HNMe2 adsorbed on chlorinated α-Al2O3(0001), with 5.1 terminal Cl and 5.1 bridging OH per nm², coverage 0.73 per nm², reacted: C2H8N (with H from the surface, unbound) by rev-vdW-DF2//r²SCAN+rVV10 (remark: not checked against measurements; other products may be lower) -> reactive adsorption energy from the gas (negative if exothermic) -2.03 eV
HBr/IrO$_2$(110), clean surface, coverage 0.83 per nm², reacted: split into Br (on Ir) and H (on O), 1 Br-H bond opened by RPBE (remark: the same calculation in r2SCAN+rVV10 missed its lab check; the thin slab distorts) -> reactive adsorption energy from the gas (negative if exothermic) -2.24 eV
PCl$_3$(ads) on bare monoclinic-phase HfO$_2$(-111), coverage 0.76 per nm², reacted: split into PCl2 (on Hf and O) and Cl (on Hf), 1 P-Cl bond opened by RPBE-D3//r²SCAN+rVV10 (remark: not checked against measurements; other products may be lower) -> reactive adsorption energy from the gas (negative if exothermic) -2.29 eV
OH adsorbed on AlN(0001), with OH on three in four of the top Al atoms and H2O on the rest, coverage 1.00 per nm², reacted: OH2 (with H from the surface, unbound) by ωB97M-V//r²SCAN+rVV10 (remark: not checked against measurements; the slab has an unscreened polarization field; the surface is metastable, as it has a lower form) -> reactive adsorption energy from the gas (negative if exothermic) -0.48 eV
In(CH3)3* on clean TiC(100), coverage 0.82 per nm², reacted: split into InC2H6 (on C) and CH3 (on C and Ti), 1 In-C bond opened by r²SCAN+rVV10 (remark: this method missed its lab check; other products may be lower) -> reactive adsorption energy from the gas (negative if exothermic) -1.92 eV
OH adsorbed on GaN(0001), with H on three in four of the top Ga atoms, coverage 0.95 per nm², reacted: OH2 (with H from the surface, on Ga) by rev-vdW-DF2//r²SCAN+rVV10 (remark: not checked against measurements; the slab has an unscreened polarization field; other products may be lower) -> reactive adsorption energy from the gas (negative if exothermic) -3.09 eV
O2 adsorbed on Ge(111), with one H on each top Ge atom, coverage 0.80 per nm², reacted: O2H (with H from the surface, on Ge) by ωB97M-V//r²SCAN+rVV10 (remark: not checked against measurements; other products may be lower) -> reactive adsorption energy from the gas (negative if exothermic) -1.73 eV
O$_3$ on Cl- and NH-terminated β-Si$_3$N$_4$(0001) (6.0 and 6.0 per nm², respectively), coverage 0.67 per nm², reacted: O3Cl (with Cl from the surface, on Si) by HSE06-D3//r²SCAN+rVV10 (remark: not checked against measurements; other products may be lower) -> reactive adsorption energy from the gas (negative if exothermic) -0.39 eV